Computed values

With a collision-limit estimate on ωB97M(2)//PBE0-D3(BJ), we obtain for the gas-phase reaction W(C2H4)(CO)5 → W(CO)5 + C2H4 (remark: not checked against measurements) a log10 of an upper bound on the high-pressure rate constant in s⁻¹ at 200 °C of 1.3, a log10 of an upper bound on the high-pressure rate constant in s⁻¹ at 300 °C of 4.3 and a log10 of an upper bound on the high-pressure rate constant in s⁻¹ at 400 °C of 6.3.
With a collision-limit estimate on ωB97M(2)//PBE0-D3(BJ), we obtain for the gas-phase reaction [La(tBu)3]2 → 2 La(tBu)3 (remark: not checked against measurements) a log10 of an upper bound on the high-pressure rate constant in s⁻¹ at 200 °C of 1.0, a log10 of an upper bound on the high-pressure rate constant in s⁻¹ at 300 °C of 4.7 and a log10 of an upper bound on the high-pressure rate constant in s⁻¹ at 400 °C of 7.3.
With a collision-limit estimate on ωB97M-V//PBE0-D3(BJ), we obtain for the gas-phase reaction NI3 → NI2 + I (remark: not checked against measurements) a log10 of an upper bound on the high-pressure rate constant in s⁻¹ at 200 °C of 6.9, a log10 of an upper bound on the high-pressure rate constant in s⁻¹ at 300 °C of 8.6 and a log10 of an upper bound on the high-pressure rate constant in s⁻¹ at 400 °C of 9.8.
Calculations on the gas-phase reaction In(nPr)3 → In(nPr)2 + nPr with a collision-limit estimate on ωB97M(2)//PBE0-D3(BJ) (remark: not checked against measurements) yield a log10 of an upper bound on the high-pressure rate constant in s⁻¹ at 200 °C of -7.2, a log10 of an upper bound on the high-pressure rate constant in s⁻¹ at 300 °C of -2.2 and a log10 of an upper bound on the high-pressure rate constant in s⁻¹ at 400 °C of 1.3.
With a collision-limit estimate on r2SCAN-D4//PBE0-D3(BJ), we obtain for the gas-phase reaction GaMe2(OSiMe3) → GaMe2 + OSiMe3 (remark: not checked against measurements) a log10 of an upper bound on the high-pressure rate constant in s⁻¹ at 200 °C of -30.8, a log10 of an upper bound on the high-pressure rate constant in s⁻¹ at 300 °C of -22.1 and a log10 of an upper bound on the high-pressure rate constant in s⁻¹ at 400 °C of -16.0.
Calculations on the gas-phase reaction Sn(NH2)(NMe2)3 → Sn(NMe2)3 + NH2 with a collision-limit estimate on CCSD(T)//PBE0-D3(BJ) (remark: not checked against measurements) yield a log10 of an upper bound on the high-pressure rate constant in s⁻¹ at 200 °C of -14.2, a log10 of an upper bound on the high-pressure rate constant in s⁻¹ at 300 °C of -8.6 and a log10 of an upper bound on the high-pressure rate constant in s⁻¹ at 400 °C of -4.6.
Calculations on the gas-phase reaction TiMe2 → TiMe + Me with a collision-limit estimate on PBE0-D3(BJ) (remark: not checked against measurements) yield a log10 of an upper bound on the high-pressure rate constant in s⁻¹ at 200 °C of -11.3, a log10 of an upper bound on the high-pressure rate constant in s⁻¹ at 300 °C of -6.4 and a log10 of an upper bound on the high-pressure rate constant in s⁻¹ at 400 °C of -3.0.
Calculations on the gas-phase reaction AlMe2(SiMe3) → AlMe2 + SiMe3 with a collision-limit estimate on CCSD(T)//PBE0-D3(BJ) (remark: not checked against measurements) yield a log10 of an upper bound on the high-pressure rate constant in s⁻¹ at 200 °C of -14.1, a log10 of an upper bound on the high-pressure rate constant in s⁻¹ at 300 °C of -8.5 and a log10 of an upper bound on the high-pressure rate constant in s⁻¹ at 400 °C of -4.6.
Calculations on the gas-phase reaction RuBr3 → RuBr2 + Br with a collision-limit estimate on ωB97M(2)//PBE0-D3(BJ) (remark: not checked against measurements; spin-orbit coupling is treated only roughly) yield a log10 of an upper bound on the high-pressure rate constant in s⁻¹ at 200 °C of -7.1, a log10 of an upper bound on the high-pressure rate constant in s⁻¹ at 300 °C of -3.2 and a log10 of an upper bound on the high-pressure rate constant in s⁻¹ at 400 °C of -0.4.
With a collision-limit estimate on r2SCAN-D4//PBE0-D3(BJ), we obtain for the gas-phase reaction Te(NMe2)2 → Te(NMe2) + NMe2 (remark: not checked against measurements) a log10 of an upper bound on the high-pressure rate constant in s⁻¹ at 200 °C of 3.7, a log10 of an upper bound on the high-pressure rate constant in s⁻¹ at 300 °C of 6.5 and a log10 of an upper bound on the high-pressure rate constant in s⁻¹ at 400 °C of 8.5.
With a collision-limit estimate on ωB97M(2)//PBE0-D3(BJ), we obtain for the gas-phase reaction [InH2(SMe)]2 → 2 InH2(SMe) (remark: not checked against measurements) a log10 of an upper bound on the high-pressure rate constant in s⁻¹ at 200 °C of 1.3, a log10 of an upper bound on the high-pressure rate constant in s⁻¹ at 300 °C of 4.4 and a log10 of an upper bound on the high-pressure rate constant in s⁻¹ at 400 °C of 6.6.
Calculations on the gas-phase reaction InMe2(OtBu) → InMe2 + OtBu with a collision-limit estimate on r2SCAN-D4//PBE0-D3(BJ) (remark: not checked against measurements) yield a log10 of an upper bound on the high-pressure rate constant in s⁻¹ at 200 °C of -15.5, a log10 of an upper bound on the high-pressure rate constant in s⁻¹ at 300 °C of -9.3 and a log10 of an upper bound on the high-pressure rate constant in s⁻¹ at 400 °C of -5.0.